Calculated properties

Within LC-ωPBE-D3(BJ)/SMD//B3LYP-D4, Ge–Sn bond cleavage in GeH3-SnH3 (a cluster model of GeSn) by HF in aqueous solution (3 extra explicit H2O, [etchant] = 1 M, direct route, no adduct) (remark: this method missed its lab check; the change with temperature is unreliable) is found to have a common logarithm of the transition-state theory (TST) rate per bond per second in 1 molar etchant at 80 °C of -11.3.
the aqueous cleavage of the Si-O bond of Si(CH3)3-OSiH3 (a cluster model of a low-k organosilicate) by HO2⁻ (keeping its O-O bond) (associative attack at 1 molar etchant, with 3 more water molecules included explicitly) was studied in r²SCAN-D4/SMD//B3LYP-D4 (remark: this method missed its lab check; the change with temperature is unreliable), where its common logarithm of the transition-state theory (TST) rate per bond per second in 1 molar etchant at 80 °C equals 2.1.
Within ωB97M-V/C-PCM//B3LYP-D4, the aqueous reaction of H2O2 with GeH(GeH3)2-GeH3 (a model cluster for germanium) that oxidizes the Ge–Ge bond (3 additional explicit water molecules, 1 M etchant, single-step oxidation) (remark: this method missed its lab check; the change with temperature is unreliable; B3LYP-D4 and ωB97M-V disagree, so the saddle may be misplaced; probably too high, as this functional overestimates saddles with a long O-O bond; ωB97M-V's barriers for Ge and SiGe are far above those from measured etch rates) is found to have a common logarithm of the transition-state theory (TST) rate per bond per second in 1 molar etchant at 80 °C of -15.2.
Within LC-ωPBE-D3(BJ)/SMD//B3LYP-D4, aqueous Si–O bond cleavage by H2O, assisted by H3PO4, in the low-k organosilicate model cluster Si(OSiH3)(CH3)2-OSiH3 (3 extra explicit H2O, [etchant] = 1 M, direct route, no adduct) (remark: this method missed its lab check; the change with temperature is unreliable) is found to have a common logarithm of the transition-state theory (TST) rate per bond per second in 1 molar etchant at 80 °C of -3.3 and a common logarithm of the transition-state theory (TST) rate per bond per second in 1 molar etchant at 160 °C of -2.1.
the aqueous cleavage of the Si-Si bond of Si(OH)3-SiH3 (a cluster model of silicon) by HF (2 further explicit waters, etchant at 1 mol/L, associative path) was studied in DLPNO-CCSD(T)/CBS//B3LYP-D4 plus ωB97M-V/SMD solvation (remark: this method missed its lab check; the change with temperature is unreliable), where its common logarithm of the transition-state theory (TST) rate per bond per second in 1 molar etchant at 80 °C equals -2.7.
Within r²SCAN-D4/SMD//B3LYP-D4, the aqueous oxidation of the Si-H bond of SiH(SiH3)2-H (a cluster model of silicon) by H2O2 with HF (3 extra explicit H2O, preassociated etchant at 1 mol/L, concerted oxidation) (remark: this method missed its lab check; the change with temperature is unreliable; B3LYP-D4 and ωB97M-V disagree, so the saddle may be misplaced) is found to have a log10(k_Eyring/s⁻¹) per bond at 80 °C with 1 mol/L pre-associated etchant of -2.9.
the wet-chemical oxidation of SiGe by aqueous peracetic acid as modeled at the Si-H bond of the Si(GeH3)(SiH3)2-H cluster (3 additional explicit water molecules, 1 M etchant, single-step oxidation) was studied in PBE0-D3(BJ)/SMD//B3LYP-D4 (remark: this method missed its lab check; the change with temperature is unreliable; B3LYP-D4 and ωB97M-V disagree, so the saddle may be misplaced), where its common logarithm of the transition-state theory (TST) rate per bond per second in 1 molar etchant at 80 °C equals -5.0.
the reaction in which HF, acting with HCl, splits the Si–O bond of Si(CH3)(OH)2–OSiH3 (a cluster model of a low-dielectric-constant organosilicate) in water (3 extra explicit H2O, [preassociated etchant] = 1 M, associative mechanism) was studied in LC-ωPBE-D3(BJ)/SMD//B3LYP-D4 (remark: this method missed its lab check; the change with temperature is unreliable), where its log10(k_Eyring/s⁻¹) per bond at 80 °C with 1 mol/L pre-associated etchant equals 1.9.
Within PBE0-D3(BJ)/SMD//B3LYP-D4, the aqueous cleavage of the Sn-O bond of Sn(OH)3-OSn(OH)2CH3 (a cluster model of a tin-oxo resist) by water (+3 explicit H2O, pure H2O, hydrolysis) (remark: this method missed its lab check; the change with temperature is unreliable; the metal has fewer neighbors than in many solids, so may react far more easily than its film; the metal may hold too few waters; ωB97M-V's barriers on metals are below measured ones; forms with a further bridge, which can be much lower, were left out) is found to have a log10 of the Eyring rate constant per bond (s⁻¹) in pure water at 80 °C of 7.5 and a log10 of the Eyring rate constant per bond (s⁻¹) in pure water at 160 °C of 8.4.
Within LC-ωPBE-D3(BJ)/SMD//B3LYP-D4, Si–N scission by H2O (aq, H3PO4-assisted) at corner SiF-NH of cage Si4(NH)6 (Si3N4 cluster model, H at other corners) (associative attack at 1 molar etchant, with 3 more water molecules included explicitly) (remark: this method missed its lab check; the change with temperature is unreliable; ωB97M-V's Si-N barriers are far below those from measured etch rates) is found to have a common logarithm of the transition-state theory (TST) rate per bond per second in 1 molar etchant at 80 °C of 9.4 and a common logarithm of the transition-state theory (TST) rate per bond per second in 1 molar etchant at 160 °C of 8.4.
Within LC-ωPBE-D3(BJ)/SMD//B3LYP-D4, OH⁻ attack on cluster-modeled low-k organosilicate (Si(CH3)(OH)2-OSi(OH)3) in water with Si-O bond rupture (associative attack at 1 molar etchant, with 3 more water molecules included explicitly) (remark: this method missed its lab check; the change with temperature is unreliable) is found to have a common logarithm of the transition-state theory (TST) rate per bond per second in 1 molar etchant at 80 °C of 4.1.
the aqueous-phase reaction of HF with SiH2(OH)-SiH3 (Si cluster model) that breaks the Si-Si bond (associative attack at 1 molar etchant, with 3 more water molecules included explicitly) was studied in r²SCAN-D4/SMD//B3LYP-D4 (remark: this method missed its lab check; the change with temperature is unreliable), where its common logarithm of the transition-state theory (TST) rate per bond per second in 1 molar etchant at 80 °C equals 0.0.